| Crystal | Symmetry | System | Theory | d_min(Fe–P), q = 0 [Å] | Magnitude of the Fe displacement from its lattice site for defect charge 0 [Å] | d_min(Fe–P), q = -1 [Å] | Magnitude of the Fe displacement from its lattice site for defect charge -1 [Å] | d_min(Fe–P), q = -2 [Å] | Magnitude of the Fe displacement from its lattice site for defect charge -2 [Å] |
|---|---|---|---|---|---|---|---|---|---|
| Ga3AlP4 | P-43m, no. 215 | Fe_Ga, an ordered alloy | DFT (r2SCAN) | 2.34 | 0.00 | 2.33 | 0.00 | 2.28 | 0.00 |